Computed values

- Na$_{2}$RaAs$_{2}$ (space group No. 139), Si$_\text{As}$ defect, substituted fraction x = 1/18: PBEsol substitution energy 1.41 eV
- InGa$_{3}$P$_{3}$As (space group No. 160), Sb$_\text{As}$ defect, substituted fraction x = 1/4: HSE06 (remark: doubtful: it includes the strain energy of another functional's geometry) substitution energy 1.09 eV
- Ga$_{6}$P$_{3}$As$_{2}$Sb (space group No. 8), Ge$_\text{As}$ defect (site 2 of 2), substituted fraction x = 1/6: r2SCAN+D3(BJ) substitution energy 1.22 eV
- BaBOF$_{3}$ (space group No. 14), Cl$_\text{F}$ defect (site 1 of 3), substituted fraction x = 1/24: SevenNet-0 (machine-learned potential) substitution energy 2.69 eV
- SnRbSe2S (space group P-1, #2), substitutional P impurity at the Se site (P_Se) (5-fold site), 1 in 12: LDA (remark: doubtful: it includes the strain energy of another functional's geometry) substitution energy 1.11 eV
- YMnCrSi$_{2}$ (space group No. 119), La$_\text{Y}$ defect, substituted fraction x = 1/5: HSE06 substitution energy -0.06 eV
- Ca$_{2}$Sn$_{3}$O$_{8}$ (space group No. 12), Ta$_\text{Sn}$ defect (site 1 of 2), substituted fraction x = 1/6: PBEsol substitution energy -2.52 eV
- Y$_{4}$N$_{3}$ (space group No. 221), C$_\text{N}$ defect, substituted fraction x = 1/24: r2SCAN (remark: doubtful) substitution energy 2.63 eV
- Sr2PdNiAs4 (space group Pm), Cd substituting for Pd, 1 in 4: MS-PBEl (remark: doubtful: it includes the strain energy of another functional's geometry) substitution energy 1.55 eV
- CuInCrS4 (space group Imma), Fe substituting for Cu, 1 in 4: r2SCAN+rVV10 substitution energy -0.91 eV
- La$_{2}$MoO$_{6}$ (space group No. 142), Ru$_\text{Mo}$ defect, substituted fraction x = 1/4: HSE06 (remark: doubtful: it includes the strain energy of another functional's geometry) substitution energy 5.71 eV
- LaCu$_{2}$GeSi (space group No. 107), Al$_\text{Si}$ defect, substituted fraction x = 1/5: optPBE-vdW (remark: doubtful: it includes the strain energy of another functional's geometry) substitution energy 0.26 eV